Calculated properties

Compound	Space group	Case	Theory	Remark	Result
Ga₂O₃ bulk phase	C2/m	etch reaction 1/2 Ga2O3(s) + 3 iPrOH(g) → Ga(OiPr)3(g) + 1.5 H2O(g)	RPBE//r²SCAN+rVV10	only r2SCAN+rVV10 has a lab check's verdict	energy change of the overall reaction per etched atom 1.05 eV
hexagonal gallium nitride	-	Sc on the Ga site complexed with a Be interstitial, q = +2	DFT (r2SCAN)	such values missed their lab check	initial-state ΔBE(N 1s) vs. defect-free crystal (single atom at r = 0.3 Å from defect center) 1.06 eV; N 1s ΔBE (initial state, defective minus perfect crystal, 2-atom average at 3.0 Å from the defect center) 1.42 eV; initial-state ΔBE(N 1s) vs. defect-free crystal (single atom at r = 3.1 Å from defect center) 0.31 eV; initial-state N 1s core-level binding energy shift relative to the pristine crystal, averaged over 2 atoms at 3.3 Å from the defect center (lower value of 2 inequivalent site types at that distance) 0.23 eV; initial-state chemical shift of the nitrogen 1s binding energy, referenced to the perfect lattice, for the atom with the higher value of 2 distinct kinds lying 3.3 Å from the centre of the defect 0.79 eV; initial-state ΔBE(N 1s) vs. defect-free crystal (single atom at r = 4.5 Å from defect center) 0.78 eV
one adsorbed Fe atom on an Pt(111) substrate	-	-	r²SCAN+rVV10	this method missed its lab check on barriers	activation energy for adatom hopping along the easiest direction 0.231 eV
the gas-phase protolysis Rh(EtCp)(chd) + HCOOH → Rh(HCOO)(chd) + EtCpH	-	EtCpH: 1-ethylcyclopentadiene, chd: 1,3-cyclohexadiene	PW6B95-D3(BJ)//ωB97X-D3(BJ)	the same calculation in ωB97M-V missed its lab check on transition metals' reaction enthalpies	ΔH of reaction at 298 K 98.0 kJ/mol
α-cristobalite SiO₂(101) with a single-silanol density of 4.9 nm⁻²	-	band of the O-H stretch of hydrogen-bonded OH bonded to Si (the lower in wavenumber of 2 such; one mode per cell) at the reacting site after the step Hf-O-H* + GaMe3 → Hf-O-GaMe2* + CH4 (earlier: HfCl4 binds at O-H and loses Cl as HCl, then H2O replaces the grafted group's Cl with OH, releasing HCl (three times)), computational cell 1.6 nm² in area	r²SCAN+rVV10	not checked against measurements; the product may have lower forms	integrated IR absorption intensity per cell, polarised along the surface normal 410 km/mol
borophosphosilicate glass with a 3:2:14 molar ratio of boron to phosphorus to silicon (model composition Si₂₈B₆P₄O₇₅)	-	reaction Si-O + HBr → Si-Br + H-O of one molecule with one Si-O bond, initial state with the molecule next to one 1.62 Å bond chosen for a low-lying TS, where the attacked Si has 4 O neighbors and the leaving O has 2 Si, at 137° to that bond	r²SCAN+rVV10	the glass is a bond-switching model	Bader effective charge of the Si being attacked 3.27 e; partial charge (Bader) on the leaving O -1.63 e; partial charge (Bader) on the molecule's Br -0.18 e; transferred-H Bader charge 0.19 e
the reaction 3 MoO2Cl2(g) + 4 NH3(g) → Mo(s) + 2 MoOCl3(g) + 2 H2(g) + 2 N2(g) + 4 H2O(g)	-	-	CCSD(T) with measured sublimation enthalpies	-	enthalpy of reaction at 298 K 1.30 eV
baddeleyite (zirconia)	-	Ga on the Zr site, charge +2, spin 3/2, about C1 symmetry, nucleus: Zr with 7 O at 2.02 to 2.29 Å, 2.29 Å from the atom with the most spin	hybrid DFT (HSE06)	a lower, rearranged state exists; the isotropic part lacks core polarization	axial hyperfine parameter b of ⁹¹Zr (defined by A∥ = a + 2b) -0.30 MHz
bixbyite indium oxide	-	Mo on the In site complexed with an In monovacancy, charge +1, spin 1/2, on the In site with 6 O at a mean 2.18 Å and the In site with 6 O at a mean 2.19 Å, about C1 symmetry, nucleus: In with 6 O at 2.11 to 2.27 Å, 2.22 Å from the atom with the most spin	r²SCAN on HSE06 geometries	this charge is never the stable one; the sign means little, as η is near 1	NQCC of ¹¹⁵In 167 MHz
SiH2 adsorbed on Ni-terminated δ-Ni2Si(100) (axes b < a < c) precovered with 13.4 Si per nm²	-	1.05 nm² cell	r²SCAN+rVV10//rev-vdW-DF2	the same calculation in rev-vdW-DF2 missed its lab check on clean surfaces	formation energy ΔEf with respect to gaseous SiH₄ and H₂ -0.68 eV; change in adsorbate binding energy from the clean surface (positive = weakened, negative = strengthened) 0.74 eV
pristine Pd(111)	-	surface Pd atom (bonded to H and 9 Pd; 0.1 Å above the adsorbate-free surface's top heavy atom; one of 2 alike) beside reacted SiH2I2 (split into SiH (on Pd), H (on Pd) and 2 × I (on Pd)), surface coverage 0.95 nm⁻²	r²SCAN ΔSCF on r²SCAN+rVV10 geometries	its lab check passed, but had no case like this; other products may be lower	Pd 3d5/2 BE (vs. EF, one-point calibration to experiment) 335.05 eV; Pd 3d5/2 binding energy shift relative to the substrate peak -0.03 eV; Pd 3d5/2 XPS shift due to initial-state effects, measured from the substrate's own peak -0.33 eV; final-state contribution to the Pd 3d5/2 core-level shift relative to the substrate peak 0.30 eV
θ-alumina	C2/m, no. 12	Mg on the Al site complexed with an O monovacancy, charge 0, spin 1/2, on the O site with 3 Al at a mean 1.83 Å and the Al site with 6 O at a mean 1.93 Å, about C1 symmetry, nucleus: O with 3 Al at 1.74 to 1.89 Å, 1.74 Å from the atom with the most spin, the higher in isotropic coupling's size of 2 such	hybrid DFT (HSE06)	this charge is never the stable one	isotropic ¹⁷O hyperfine constant A_iso -32.6 MHz; anisotropic part b of the ¹⁷O hyperfine interaction (A∥ = a_iso + 2b) -6.53 MHz; CQ(¹⁷O) 4.03 MHz; EFG asymmetry parameter η 0.33; Voronoi atomic spin population ρ 0.041 electrons; s-projected spin magnetization within the atom's PAW sphere 0.004 electrons
amorphous In-Ga-Zn oxide (In:Ga:Zn = 1:1:4)	-	random atom, defect-free	r²SCAN ΔSCF	not checked against measurements; a learned potential made the glass	shift in O 1s core-electron binding energy (ΔCEBE) from the O average of the film without defects, maximum of 48 sites 0.82 eV; 1-sigma scatter of the oxygen 1s core-electron binding energy shift (ΔCEBE) across 48 sites 0.33 eV; mean O 1s binding-energy shift of the 3 sites coordinated by 2 Ga and 1 Zn, referenced to the mean for O in the defect-free film 0.47 eV; mean O 1s binding-energy shift of the 11 sites coordinated by 1 Ga and 2 Zn, referenced to the mean for O in the defect-free film -0.09 eV; mean O 1s binding-energy shift of the 3 sites coordinated by 2 In and 2 Zn, referenced to the mean for O in the defect-free film -0.21 eV
HZO	Pc, no. 7	C on the O site complexed with W on the Hf site, polar orthorhombic phase, alternating Hf/Zr (001) layers, charge state +1, S = 1/2, O site coordinated by 2 Hf and 1 Zr (average distance 2.11 Å), approximately C1 symmetry	r²SCAN on HSE06 geometries	this charge is never the stable one	total carbon spin population 0.53 electrons; total hafnium spin population 0.00 electrons; total oxygen spin population 0.30 electrons; total tungsten spin population 0.17 electrons; total zirconium spin population 0.00 electrons
amorphous phase of InGaZnO₄	-	reaction Ga-O + H2O → Ga-OH + H-O of one molecule with one Ga-O bond, at one 2.13 Å bond picked for a low transition state, with the attacked Ga bonded to 5 O, and the leaving O to 2 Zn, 1 In and 1 Ga at angles of 93°, 121° and 129° to the bond	PBE0-D3(BJ) on r²SCAN+rVV10 geometries	the same calculation in r2SCAN+rVV10 missed its lab check on reaction energies; a learned potential made the glass; other bonds change too; the search is unsure in glasses with a metal; the molecule falls apart with no barrier	E(product) − E(empty glass) − E(free molecule) -0.34 eV
cobalt monosilicide	P2₁3, no. 198	Cl interstitial, HCl and H₂ partial pressures of 1 bar each, compound formation neglected	DFT (r2SCAN)	not checked against measurements; the small cell strains the interstitial, raising its energy	log10 of the equilibrium concentration of dissolved Cl in atoms per host atom at 100 °C -138.9; log10 of the equilibrium concentration of dissolved Cl in atoms per host atom at 400 °C -79.4; log10 of the equilibrium concentration of dissolved Cl in atoms per host atom at 800 °C -51.8